DFT results

Ti at the Σ11 (113)[1-10] symmetric tilt grain boundary in fcc Al, substituting for Al, 1.08 solute atoms per nm²
functional: r²SCAN
shortest Ti-Al distance: 2.77 Å
expansion normal to the boundary, relative to the clean one: 0.00 Å